Simulation summary

Compound	Case	Method	Remark	Result
bare a-InGaZnO4	surface Zn atom (bonded to 4 O; 1.7 Å below the adsorbate-free surface's top heavy atom) beside reacted ZnEt2 (split into C2H5Zn (on O) and C2H5 (on In)), surface concentration Γ = 0.86 nm⁻²	r²SCAN ΔSCF on r²SCAN+rVV10 geometries	its lab check passed, but had no case like this; one small patch, and a learned potential made the glass; other products may be lower	core-level Zn 2p3/2 binding-energy shift (relative to the substrate's own line) 0.36 eV; initial-state part of the Zn 2p3/2 shift (relative to the substrate's own line) 0.29 eV; final-state (screening) part of the Zn 2p3/2 shift (relative to the substrate's own line) 0.07 eV
hydroxylated (0001) surface of wurtzite ZnO with 5.6 bridging OH groups per nm²	surface Zn atom (bonded to 3 O, and to Cl of the adsorbate; 1.3 Å below the adsorbate-free surface's top heavy atom) beside reacted SiMe3Cl (split into C3H9Si (on O) and Cl (on Zn)), surface concentration Γ = 0.92 nm⁻²	r²SCAN ΔSCF on r²SCAN+rVV10 geometries	its lab check passed, but had no case like this; the slab has an unscreened polarization field; the slab's own field lowers the top's lines by roughly 0.2 eV against the substrate's; other products may be lower	core-level Zn 2p3/2 binding-energy shift (relative to the substrate's own line) 0.37 eV; initial-state part of the Zn 2p3/2 shift (relative to the substrate's own line) 0.28 eV